Si3C (P3m1)
functional: r2SCAN
electronic density of states near the Fermi level (within about 0.4 eV): 0.200 states/eV per atom

CoMnB₄ (Pmm2), ruthenium substitutional on cobalt (Ru_Co), 1 out of 4
functional: PBE
electronic density of states near the Fermi level (within about 0.4 eV): 0.306 states/eV per atom

Co₃Ru₃Nb₂ (P-4m2), gold substitutional on ruthenium (Au_Ru) (next to 4 Co, 4 Nb and 4 Ru), 8.33% Au doping
functional: r2SCAN
electronic density of states near the Fermi level (within about 0.4 eV): 0.936 states/eV per atom

Ca2Pd3Ge (R-3m)
functional: SCAN
electronic density of states near the Fermi level (within about 0.4 eV): 0.350 states/eV per atom

CSi₅ (C2/m)
functional: r2SCAN
electronic density of states near the Fermi level (within about 0.4 eV): 0.049 states/eV per atom

Al2NP (R-3m)
functional: PBE+D3
electronic density of states near the Fermi level (within about 0.4 eV): 0.198 states/eV per atom

W₂CSi (P-6m2)
functional: PBE
electronic density of states near the Fermi level (within about 0.4 eV): 0.384 states/eV per atom

WMo2C3 (P-6m2)
functional: r2SCAN+rVV10
electronic density of states near the Fermi level (within about 0.4 eV): 0.197 states/eV per atom

NiMg₃O₄ (Pm-3m)
functional: PBEsol
remark: not the ground state
electronic density of states near the Fermi level (within about 0.4 eV): 0.219 states/eV per atom
max. atomic spin moment m_s: 0.001 μ_B

GeSi₁₄C (P3m1)
functional: PBEsol
electronic density of states near the Fermi level (within about 0.4 eV): 0.080 states/eV per atom

Mo₂NbTaSe₈ (Pmm2)
functional: PBE
electronic density of states near the Fermi level (within about 0.4 eV): 0.375 states/eV per atom

TiZrSe₄, two-dimensional (2D) nanosheet
functional: PBE+SOC
remark: doubtful: the average over energy may be far from the value at the Fermi level itself, and can even change the other way
electronic density of states near the Fermi level (within about 0.4 eV): 0.199 states/eV per atom

Al₂Hf (Fd-3m), gold substitutional on aluminum (Au_Al), 25% Au doping
functional: r2SCAN
electronic density of states near the Fermi level (within about 0.4 eV): 0.584 states/eV per atom

Sn₂Zr₃Ca₃C₂ (P-4m2), neutral tin-on-zirconium antisite defect (Sn_Zr) (site 2 of 2), calculated in a cell of 30 atoms
functional: PBEsol
electronic density of states near the Fermi level (within about 0.4 eV): 0.439 states/eV per atom

Si2CGe (P3m1), neutral H interstitial, 36-atom cell
functional: PBEsol
electronic density of states near the Fermi level (within about 0.4 eV): 0.191 states/eV per atom

MoTaS₄ (P-6m2), neutral vacancy on the tantalum sublattice (V_Ta), calculated in a cell of 24 atoms
functional: LDA
electronic density of states near the Fermi level (within about 0.4 eV): 0.269 states/eV per atom

Mo₅Ge₃ (I4/mcm), arsenic substitutional on germanium (As_Ge) (next to 2 Ge and 8 Mo), 16.7% As doping
functional: RPBE
electronic density of states near the Fermi level (within about 0.4 eV): 0.732 states/eV per atom

MoN (P63/mmc), O substituting for N, 1 in 16
functional: r2SCAN
electronic density of states near the Fermi level (within about 0.4 eV): 0.423 states/eV per atom

fluorite-type Sn₂Pt
functional: PBE
electronic density of states near the Fermi level (within about 0.4 eV): 0.369 states/eV per atom

(010)-oriented MnP-type NiGe surface, 5.1 Å thick layer
functional: PBEsol
electronic density of states near the Fermi level (within about 0.4 eV): 0.548 states/eV per atom

LiTi2S4 (Fd-3m), neutral Ti vacancy, 28-atom cell
functional: PBE
electronic density of states near the Fermi level (within about 0.4 eV): 0.129 states/eV per atom

VTaSe₈ (P422)
functional: AM05
electronic density of states near the Fermi level (within about 0.4 eV): 0.308 states/eV per atom

HfZrN2 (P4/mmm), As substituting for N (next to 2 Hf and 4 Zr), 1 in 16
functional: PBE
electronic density of states near the Fermi level (within about 0.4 eV): 0.301 states/eV per atom

MoTaSe₄ (P-6m2), bismuth substitutional on selenium (Bi_Se) (next to 3 Ta), 1 out of 16
functional: r2SCAN+D3(BJ)
electronic density of states near the Fermi level (within about 0.4 eV): 0.275 states/eV per atom